{"formula": "LuGa3", "sg": "Pm-3m, #221", "xc": "SCAN", "mean Fermi velocity [10⁵ m/s]": 8.461}
{"formula": "B2 IrAl", "xc": "r2SCAN+rVV10", "mean Fermi velocity [10⁵ m/s]": 5.083}
{"formula": "PbSiGe2", "sg": "P3m1, #156", "xc": "optB88-vdW", "remark": "doubtful", "mean Fermi velocity [10⁵ m/s]": 4.502}
{"formula": "ZrN", "sg": "P63/mmc, #194", "xc": "r2SCAN", "remark": "doubtful", "mean Fermi velocity [10⁵ m/s]": 4.755}